When GaP (F-43m) at a substitutional In doping level of 7.7×10²⁰ cm⁻³ (Ga-site dopant fraction x = 3.12%) (periodic neutral impurities, r2SCAN lattice of the undoped host, spin-orbit coupling neglected) is calculated with HSE06 on r2SCAN geometries (remark: not checked against measurements), the number of free carriers per dopant in the host's bands is 0.00, the calculated band gap of the undoped host is 2.262 eV and the calculated gap between the doped cell's filled and empty bands (at the sampled k-points) is 2.248 eV.

When an F atom (bonded to Ga of the surface; one of 2 alike) of reacted SF6 (split into F3S (with no bond to the surface) and 3 × F (on Ga)) on pristine GaAs(110) (0.74 nm⁻² coverage) is calculated with r2SCAN ΔSCF on r2SCAN+rVV10 geometries (remark: its lab check passed, but had no case like this; other products may be lower), the core-level F 1s binding energy (from the vacuum level of the adsorbate-free surface, calibrated to one measured line) is 689.46 eV.

We ran DFT-r2SCAN on an O atom (bonded to 3 In; 3.56 Å from the defect) at an O vacancy holding one H (charge -1; as H on metal; the missing O was bonded to 3 In and 1 Ga; nearest metals In at 1.8 Å, Ga at 1.9 Å, In at 2.4 Å, In at 2.8 Å and In at 3.4 Å) in amorphous 10:1:1 indium-gallium-zinc oxide (remark: such values missed their lab check; a learned potential made the glass; it may ionize in a larger cell; metals trap two of the electrons, and in HSE06 such forms are almost never as stable as charge +1) and found that its quadrupole coupling C_Q of ¹⁷O is 5.50 MHz and its field-gradient asymmetry η is 0.31.

When EtCp elimination from Al(N(CH3)2)2(EtCp)* to Al(N(CH3)2)2* + EtCp* on the Al-terminated RuAl(100) slab is calculated with harmonic transition-state theory on RPBE//rev-vdW-DF2 (remark: an adsorbate's ring lies on the surface, and has nearly left its metal), the log10 of the forward rate constant in s⁻¹ (200 °C) is 10.3, the log10 of the forward rate constant in s⁻¹ (300 °C) is 11.0 and the log10 of the forward rate constant in s⁻¹ (400 °C) is 11.5.